Computed values

Q: What does HSE give for Ag2 Ni1 O4 Pt1 in P2/m (-3% axial strain in the [010] direction)?
A: The lattice parameter along the a axis is 6.180 Å, the unit cell dimension b is 2.843 Å, the cell parameter along the c axis is 6.411 Å, the density is 8.772 g cm⁻³, the average nearest-neighbor distance is 1.984 Å and the d_min(Ni–first shell) is 1.870 Å.